Simulation summary

NbMoCo6 (Pmm2); r2SCAN; zz component of the Nb electric-field-gradient tensor in its principal axis system -1.50 ×10²¹ V/m²; electric field gradient asymmetry η at the niobium nucleus 0.58; magnitude of e²qQ/h at the Nb site 11.6 MHz; frequency of the uppermost Nb NQR line 1.89 MHz; zz component of the Mo electric-field-gradient tensor in its principal axis system 1.20 ×10²¹ V/m²; electric field gradient asymmetry η at the molybdenum nucleus 0.75
Mg6AgZn5 (Cmmm); r2SCAN; L* value 93; a* value 5; CIE 1976 b* coordinate 2; C* value in CIELAB color space 5